DFT results

Task: estimate the r2SCAN+U result for triclinic BaLaCoRuO₆ (P1̄).
Answer: calculated density 6.73 g cm⁻³ and energy relative to the most stable decomposition products 39 meV/atom

Q: What does r2SCAN meta-GGA give for chalcopyrite copper gallium sulfide (I4̄2d)?
A: The calculated density is 4.41 g cm⁻³, the energy relative to the most stable decomposition products is -68 meV/atom and the atomisation energy per atom is 3.87 eV atom⁻¹.
Experimentally, it has a density of 4.29 g/cm³ (chalcopyrite).

Q: What does r2SCAN meta-GGA give for LiFeRh4Al6 (P-3m1)?
A: The calculated density is 6.69 g cm⁻³, the energy relative to the most stable decomposition products is 19 meV/atom, the atomisation energy per atom is 4.99 eV atom⁻¹ and the N(E_F) is 0.20 per eV per atom.

Task: estimate the r2SCAN+U result for orthorhombic CdFe₄V₂O₁₂ (Cmce).
Answer: calculated density 4.51 g cm⁻³ and energy relative to the most stable decomposition products 66 meV/atom

Q: What does r2SCAN meta-GGA give for tetragonal Sc₂HfSi (I4₁)?
A: The calculated density is 5.91 g cm⁻³, the energy relative to the most stable decomposition products is 54 meV/atom, the atomisation energy per atom is 5.28 eV atom⁻¹ and the N(E_F) is 0.77 per eV per atom.

Q: What does r2SCAN meta-GGA give for monoclinic La₅Cu₂As (P2₁/c) (no spin)?
A: The calculated density is 6.56 g cm⁻³, the atomisation energy per atom is 4.24 eV atom⁻¹ and the N(E_F) is 1.076 per eV per atom.

Q: What does r2SCAN+rVV10 give for monoclinic GeMo₂O₇ (P2₁/c)?
A: The calculated density is 5.79 g cm⁻³, the energy relative to the most stable decomposition products is 50 meV/atom, the atomisation energy per atom is 5.61 eV atom⁻¹ and the N(E_F) is 0.22 per eV per atom.

Task: estimate the r2SCAN meta-GGA result for NiP (Pbca).
Answer: calculated density 5.96 g cm⁻³, energy relative to the most stable decomposition products 17 meV/atom, atomisation energy per atom 4.49 eV atom⁻¹ and N(E_F) 0.29 per eV per atom

Task: estimate the r2SCAN meta-GGA result for rhombohedral NaCa₂Se (R3̄m).
Answer: calculated density 2.15 g cm⁻³, energy relative to the most stable decomposition products 37 meV/atom, atomisation energy per atom 3.07 eV atom⁻¹ and N(E_F) 0.31 per eV per atom

Task: estimate the r2SCAN+U result for tetragonal CeFeInCl₆ (P4₂nm).
Answer: calculated density 3.24 g cm⁻³ and energy relative to the most stable decomposition products 98 meV/atom

Task: estimate the r2SCAN+rVV10 result for orthorhombic ScSb₃S₆ (Pnma).
Answer: calculated density 4.24 g cm⁻³, energy relative to the most stable decomposition products 48 meV/atom and atomisation energy per atom 3.85 eV atom⁻¹

Q: What does r2SCAN meta-GGA give for monoclinic Ba₃Zn₃N₄ (C2/m)?
A: The calculated density is 5.97 g cm⁻³, the energy relative to the most stable decomposition products is 143 meV/atom and the atomisation energy per atom is 3.37 eV atom⁻¹.

Task: estimate the r2SCAN meta-GGA result for Rh3Ge7 (Im-3m).
Answer: calculated density 8.30 g cm⁻³, energy relative to the most stable decomposition products 76 meV/atom, atomisation energy per atom 4.61 eV atom⁻¹ and N(E_F) 0.24 per eV per atom

Task: estimate the r2SCAN+D4 result for monoclinic Bi₂AsS₂ (C2/m).
Answer: calculated density 7.14 g cm⁻³ and energy relative to the most stable decomposition products 15 meV/atom

Q: What does r2SCAN+rVV10 give for Y2ZnNiSe5 (Pm)?
A: The calculated density is 5.34 g cm⁻³, the energy relative to the most stable decomposition products is 103 meV/atom and the atomisation energy per atom is 4.58 eV atom⁻¹.

Task: estimate the r2SCAN+U result for tetragonal Sr₃MnO₅ (I4/mmm).
Answer: calculated density 4.25 g cm⁻³ and energy relative to the most stable decomposition products 226 meV/atom

Q: What does r2SCAN+rVV10 give for ZrIrAs (Pnma)?
A: The calculated density is 12.03 g cm⁻³, the energy relative to the most stable decomposition products is 43 meV/atom, the atomisation energy per atom is 6.55 eV atom⁻¹ and the N(E_F) is 0.13 per eV per atom.

Q: What does r2SCAN meta-GGA give for tetragonal BaScF (I4/mmm)?
A: The calculated density is 3.66 g cm⁻³, the energy relative to the most stable decomposition products is 77 meV/atom, the atomisation energy per atom is 4.33 eV atom⁻¹ and the N(E_F) is 0.46 per eV per atom.

Task: estimate the r2SCAN meta-GGA result for orthorhombic SrZr₂VN₅ (Pnma).
Answer: calculated density 5.86 g cm⁻³, energy relative to the most stable decomposition products -16 meV/atom and atomisation energy per atom 6.20 eV atom⁻¹

Q: What does r2SCAN+rVV10 give for tetragonal CdAs₂ (cadmium diarsenide) (I4₁22)?
A: The calculated density is 5.83 g cm⁻³, the energy relative to the most stable decomposition products is -25 meV/atom and the atomisation energy per atom is 2.62 eV atom⁻¹.
Experimentally, CdAs2 (I4122) has a density of 5.8 g/cm³ (directly measured).

Task: estimate the r2SCAN+U result for Ba3Mn2O8 (R-3m).
Answer: calculated density 5.33 g cm⁻³ and energy relative to the most stable decomposition products 0 meV/atom
Measurements on it find a density of 5.25 g/cm³.

Task: estimate the r2SCAN meta-GGA result for Mg3B7O13Cl (F-43c).
Answer: calculated density 2.98 g cm⁻³, energy relative to the most stable decomposition products 8 meV/atom and atomisation energy per atom 6.33 eV atom⁻¹
Experiment gives Mg3B7O13Cl (boracite, Pca21) a density of 3 g/cm³.

Q: What does r2SCAN meta-GGA give for cubic ZrPd₃ (Pm3̄m)?
A: The calculated density is 10.66 g cm⁻³, the atomisation energy per atom is 5.32 eV atom⁻¹ and the N(E_F) is 0.247 per eV per atom.

Task: estimate the r2SCAN meta-GGA result for tetragonal CaF₂ (calcium fluoride) (P4/mmm).
Answer: calculated density 3.18 g cm⁻³, energy relative to the most stable decomposition products 250 meV/atom and atomisation energy per atom 5.28 eV atom⁻¹
In the lab, CaF2 (Fm-3m) shows a cohesive energy of 370.6 kcal/mol. In the lab, CaF2 (cubic, Fm-3m) shows a density of 3.18 g/cm³ (293 K).